Computed values

As2La6P3S (C2/m), neutral As-on-P antisite (site 2 of 2), 36-atom simulation cell, with respect to the elemental phases
functional: DFT (r2SCAN)
defect formation energy: 0.02 eV

AsP5, neutral P vacancy (site 4 of 5) in a sheet, 30-site supercell, μ_As at the As-rich limit
functional: DFT (r2SCAN)
defect formation energy: 1.79 eV

SrMgCu10 (Pmmm), neutral Cu vacancy (site 5 of 5), 24-atom cell, from the pure elements
functional: PET-OMAD-S (machine-learned potential)
defect formation energy: 1.13 eV

VRu2Zn (Fm-3m), neutral Zn vacancy, 32-atom cell, from the pure elements
functional: r2SCAN+SOC
defect formation energy: 2.73 eV

CdHg3Te4 (I-42m), neutral Hg vacancy (site 1 of 2), 32-atom simulation cell, with respect to the elemental phases
functional: PET-MAD-S 1.6 (machine-learned potential)
defect formation energy: 1.53 eV

NbPt12Zn3 (P4/mmm), neutral Zn vacancy (site 2 of 2), 32-atom simulation cell, with respect to the elemental phases
functional: DFT (r2SCAN)
defect formation energy: 2.21 eV

CsTe2O6 (Fd-3m), neutral O vacancy, 36-atom cell, from the pure elements
functional: hybrid DFT (HSE06)
remark: doubtful: it includes the strain energy of another functional's geometry
defect formation energy: 0.66 eV

Al3As2In3N4 (Cm), neutral N vacancy (next to 3 Al), 36-atom simulation cell, with respect to the elemental phases
functional: BEEF-vdW
remark: doubtful: it includes the strain energy of another functional's geometry
defect formation energy: 0.22 eV

BiHInRb (R3m), neutral H vacancy, 32-atom simulation cell, with respect to the elemental phases
functional: hybrid DFT (HSE06)
remark: doubtful: it includes the strain energy of another functional's geometry
defect formation energy: 0.54 eV

MoTa2Ti6 (P-3), neutral Ti-on-Ta antisite, 27-atom simulation cell, with respect to the elemental phases
functional: MS-PBEl
remark: doubtful: it includes the strain energy of another functional's geometry
defect formation energy: -0.20 eV

In3Ga5As8 (P1), neutral As vacancy (site 8 of 8), 32-atom cell, from the pure elements
functional: PET-OMat-S (machine-learned potential)
defect formation energy: 2.33 eV

Al2AsGa2N3 (Cm), neutral Al-on-Ga antisite (site 4 of 4), 32-atom simulation cell, with respect to the elemental phases
functional: DFT (PBEsol)
remark: doubtful: it relaxed to a cell whose proportions differ from the given one's by over 8%
defect formation energy: -1.05 eV